Al4GeO8 in C2/m was studied in rigid-ion Morse (force field) (remark: without LO-TO splitting), where its maximum zone-center phonon frequency (no LO-TO splitting) equals 954 cm^-1. The (100) surface of AuCuBi in P4/nmm (10.5 Å film) was studied in DFT-PBEsol, where its computed Eg equals 0.00 eV.